DFT results

Sc₅Ag₄Al intermetallic (P4/mmm), (1 1 0) face, slab thickness = 9.6 Å / DFT-r2SCAN / density of states within about 0.2 eV of the Fermi level 0.887 states/eV per atom
La₃Pt₃Ge (lanthanum platinum germanide) (P1̄), neutral lanthanum vacancy (15-fold site), 28-atom simulation cell / DFT-r2SCAN / mean outward shift of the defect site's first shell of neighbours -0.053 Å / largest shift of a host atom 0.408 Å